Task: estimate the GGA-PBEsol result for ordered Sr<sub>2</sub>Sn<sub>0.5</sub>Ge<sub>0.5</sub>O<sub>4</sub> in C2/m, no. 12.
Answer: frequency of the lowest Γ-point optical mode (negative values denote imaginary frequencies) 14.38 cm-1, orientationally averaged electronic relative permittivity ε<sub>r</sub>,∞ 4.055 and long-wavelength refractive index n<sub>∞</sub> averaged over polarisation directions 2.014